Simulation summary

| Formula | Case | Theory | Remark | Result |
|---|---|---|---|---|
| amorphous Ni72Al18N10 | melt-quenched, begun with parallel moments | GGA-PBEsol | a learned potential made the glass | typical nearest N–N distance 3.39 Å; typical N–Al distance (closest Al to each N) 3.08 Å; typical N–Ni distance (closest Ni to each N) 1.83 Å; typical nearest Al–Al distance 2.90 Å; typical Al–Ni distance (closest Ni to each Al) 2.35 Å; typical nearest Ni–Ni distance 2.38 Å |
| amorphous phase of Ru45Mo30N25 | quenched from the melt | GGA-PBEsol | a learned potential made the glass | typical nearest N–N distance 2.74 Å; typical N–Mo distance (closest Mo to each N) 2.02 Å; typical N–Ru distance (closest Ru to each N) 2.01 Å; typical nearest Mo–Mo distance 2.76 Å; typical Mo–Ru distance (closest Ru to each Mo) 2.59 Å; typical nearest Ru–Ru distance 2.56 Å |